DFT results

With DFT-PBEsol, we obtain for LiTiPt2 [Fm-3m, cubic] an atomic volume of 14 A^3/atom.

Calculations on Sn3GeO8 [Pmm2, orthorhombic] with rigid-ion Morse (force field) yield a configurational energy (Immm ordering taken as zero) of 4.737 meV per atom.